First-principles data

formula; symmetry; theory; intensity reflection coefficient at 450 nm [%]; intensity reflection coefficient at 550 nm [%]; intensity reflection coefficient at 633 nm [%]; intensity reflection coefficient at 650 nm [%]
Mg₁₄ZnAl; P4/mmm; r²SCAN; 90; 91; 90; 90